* gas-phase dissociative electron attachment e⁻ + 1,3-C4H6 → CH2CHCCH2⁻ + H, parent molecule: 1,3-butadiene: r2SCAN-D4//ωB97X-D3(BJ) (remark: not checked against measurements) thermochemical onset at 0 K 3.43 eV
* gas-phase ion-pair formation e⁻ + Ga(SiMe3)Cl2 → Ga(SiMe3)Cl⁺ (rearranged) + Cl⁻ + e⁻: PBE0-D3(BJ)//ωB97X-D3(BJ) (remark: not checked against measurements) thermochemical onset at 0 K 6.23 eV
* electron-impact ion-pair formation from gas-phase SFBr giving SF⁺ and Br⁻: PBE0-D3(BJ)//ωB97X-D3(BJ) (remark: not checked against measurements) thermochemical onset at 0 K 9.19 eV
* reaction Zr(SiH3)Cl3(g) + e⁻ → ZrCl3⁺(g) + SiH3(g) + 2e⁻: CCSD(T)//ωB97X-D3(BJ) (remark: not checked against measurements) thermochemical onset at 0 K 10.24 eV
* electron-impact ion-pair formation from gas-phase TeO2Cl2 giving TeOCl2⁺ and O⁻: r2SCAN-D4//ωB97X-D3(BJ) (remark: not checked against measurements) thermochemical onset at 0 K 10.84 eV
* the gas-phase dissociative ionization e⁻ + WO2S → WOS + O⁺ + 2 e⁻: ωB97M-V//ωB97X-D3(BJ) (remark: not checked against measurements; a ground state's spin is unsure; spin-contaminated) thermochemical onset at 0 K 20.03 eV
* the gas-phase dissociative ionization e⁻ + RuO2F2 → RuO2F + F⁺ + 2 e⁻: ωB97M-V//ωB97X-D3(BJ) (remark: not checked against measurements) thermochemical onset at 0 K 20.49 eV
* the gas-phase dissociative ionization e⁻ + TiF3(OH) → TiF2(OH) + F⁺ + 2 e⁻: CCSD(T)//ωB97X-D3(BJ) (remark: not checked against measurements) thermochemical onset at 0 K 23.10 eV
* gas-phase dissociative ionization e⁻ + WOCl4(OMe2) → WOCl3(OMe2)⁺ + Cl + 2 e⁻: ωB97M-V//ωB97X-D3(BJ) (remark: not checked against measurements) thermochemical onset at 0 K 10.24 eV
* the gas-phase ion-pair formation e⁻ + SiMeBr3 → SiMeBr2⁺ + Br⁻ + e⁻: CCSD(T)//ωB97X-D3(BJ) (remark: not checked against measurements) thermochemical onset at 0 K 7.82 eV
* gas-phase dissociative electron attachment e⁻ + Au(CNMe) → Au + CNMe⁻ (as loosely held pieces), CNMe: methyl isocyanide: CCSD(T)//ωB97X-D3(BJ) (remark: not checked against measurements) thermochemical onset at 0 K 1.13 eV
* the gas-phase dissociative electron attachment e⁻ + SnCl4(py) → SnCl3(py) + Cl⁻, py: pyridine: r2SCAN-D4//ωB97X-D3(BJ) (remark: not checked against measurements) thermochemical onset at 0 K -0.28 eV
* gas-phase electron-impact dissociative ionization e + CCl2 → CCl⁺ + Cl + 2e: r2SCAN-D4//ωB97X-D3(BJ) thermochemical onset at 0 K 12.45 eV
* the gas-phase dissociative ionization e⁻ + AlMe3(PH3) → AlMe2(PH3) + CH3⁺ + 2 e⁻: ωB97M-V//ωB97X-D3(BJ) (remark: not checked against measurements) thermochemical onset at 0 K 13.41 eV
* the gas-phase dissociative ionization e⁻ + Cu(CO) → Cu + CO⁺ + 2 e⁻: PBE0-D3(BJ)//ωB97X-D3(BJ) (remark: not checked against measurements) thermochemical onset at 0 K 14.52 eV
* gas-phase dissociative ionization e⁻ + Hf(vinyl)Cl3 → Hf(vinyl)Cl2 + Cl⁺ + 2 e⁻: r2SCAN-D4//ωB97X-D3(BJ) (remark: not checked against measurements) thermochemical onset at 0 K 18.27 eV